Computed values

Q: What does rSCAN give for a two-dimensional (2D) nanosheet of ZrS2 (at the lattice parameters of ZrSe2)?
A: The E_vac − E_VBM is 7.09 eV.

Task: estimate the HSE06@PBE result for a two-dimensional (2D) nanosheet of PbBi2Te4.
Answer: E_vac − E_VBM 5.53 eV

Task: estimate the r2SCAN result for a sheet of Ge2MoCrTe6.
Answer: E_vac − E_VBM 5.31 eV

Q: What does r2SCAN give for a two-dimensional (2D) nanosheet of MgP2SnS6?
A: The E_vac − E_VBM is 5.90 eV.

Q: What does revTPSS give for a two-dimensional (2D) nanosheet of ordered PbS0.5Se0.5 (remark: doubtful)?
A: The E_vac − E_VBM is 4.48 eV.

Q: What does PBE give for a two-dimensional (2D) nanosheet of SnBrI (at the lattice parameters of PbBrI) (remark: doubtful)?
A: The E_vac − E_VBM is 6.47 eV.

Q: What does revPBE give for a two-dimensional (2D) nanosheet of WS2?
A: The E_vac − E_VBM is 5.64 eV.

Q: What does HSE06 give for a two-dimensional (2D) nanosheet of HfSSe?
A: The E_vac − E_VBM is 6.22 eV.

Task: estimate the PBE+U result for a two-dimensional (2D) nanosheet of NiCl2 (biaxially strained in plane by +2.4%).
Answer: E_vac − E_VBM 7.88 eV

Q: What does WC give for a two-dimensional (2D) nanosheet of BiSbSe3 (remark: doubtful)?
A: The E_vac − E_VBM is 5.91 eV.

Q: What does HSE06 give for a two-dimensional (2D) nanosheet of InSb3Te6 (remark: doubtful)?
A: The E_vac − E_VBM is 5.41 eV.

Q: What does MS2 give for a two-dimensional (2D) nanosheet of ordered In0.75Ga0.25Se (+4.8% in-plane uniaxial strain perpendicular to the shortest lattice vector)?
A: The E_vac − E_VBM is 6.05 eV.

Q: What does PW91 give for a two-dimensional (2D) nanosheet of GeBi2Te4?
A: The E_vac − E_VBM is 5.18 eV.

Q: What does r2SCAN give for a two-dimensional (2D) nanosheet of YTe2I2?
A: The E_vac − E_VBM is 5.81 eV.

Q: What does LDA give for a two-dimensional (2D) nanosheet of ordered WS0.5Se1.5 (remark: doubtful)?
A: The E_vac − E_VBM is 5.34 eV.

Task: estimate the MS2 result for a two-dimensional (2D) nanosheet of TiSe2 (at the lattice parameters of TiS2).
Answer: E_vac − E_VBM 5.74 eV

Q: What does r2SCAN give for a two-dimensional (2D) nanosheet of SnMgO2 (uniaxially strained by -3% along a shortest lattice vector) (remark: doubtful)?
A: The E_vac − E_VBM is 3.52 eV.

Task: estimate the revPBE+SOC result for a sheet of SbP (+3% biaxial strain in its plane) (remark: doubtful).
Answer: E_vac − E_VBM 4.31 eV

Task: estimate the PBE result for a two-dimensional (2D) nanosheet of BiScSeTe2 (uniaxially strained by +4.8% along a shortest lattice vector).
Answer: E_vac − E_VBM 5.50 eV

Q: What does LDA give for a sheet of GaI3?
A: The E_vac − E_VBM is 6.10 eV.

Q: What does HSE06@PBE give for a two-dimensional (2D) nanosheet of ordered Sn0.5Ge0.5Sb2Te4 (remark: doubtful)?
A: The E_vac − E_VBM is 5.21 eV.

Q: What does r2SCAN give for a two-dimensional (2D) nanosheet of SiP (biaxially strained in plane by -1%)?
A: The E_vac − E_VBM is 6.07 eV.

Q: What does r2SCAN give for a two-dimensional (2D) nanosheet of ordered GaSe0.25S0.75 (-1.6% in-plane uniaxial strain perpendicular to the shortest lattice vector) (remark: doubtful)?
A: The E_vac − E_VBM is 6.38 eV.

Q: What does PW91 give for a two-dimensional (2D) nanosheet of ScTeCl (uniaxial Δa/a0 = +2% at fixed transverse dimensions, with a the shortest lattice vector)?
A: The E_vac − E_VBM is 6.97 eV.

Task: estimate the PBEsol result for a two-dimensional (2D) nanosheet of InSe.
Answer: E_vac − E_VBM 6.01 eV

Task: estimate the LDA result for a two-dimensional (2D) nanosheet of BiSbS3 (biaxially strained in plane by +2.4%) (remark: doubtful).
Answer: E_vac − E_VBM 6.16 eV

Task: estimate the LDA result for a two-dimensional (2D) nanosheet of MgAl2H8.
Answer: E_vac − E_VBM 7.84 eV

Task: estimate the LDA result for a two-dimensional (2D) nanosheet of SnSe (remark: doubtful: the k-points may have missed a band edge, or a crossing of bands).
Answer: E_vac − E_VBM 4.48 eV

Task: estimate the PW91 result for a two-dimensional (2D) nanosheet of W3S4Se2 (biaxially strained in plane by +1.5%) (remark: doubtful).
Answer: E_vac − E_VBM 5.33 eV

Task: estimate the HSEsol result for a sheet of RbI.
Answer: E_vac − E_VBM 6.41 eV

Task: estimate the HSE06@PBE result for a two-dimensional (2D) nanosheet of GeBrI (remark: doubtful).
Answer: E_vac − E_VBM 6.73 eV

Q: What does PBEsol give for a two-dimensional (2D) nanosheet of Sc2SeTe2?
A: The E_vac − E_VBM is 5.13 eV.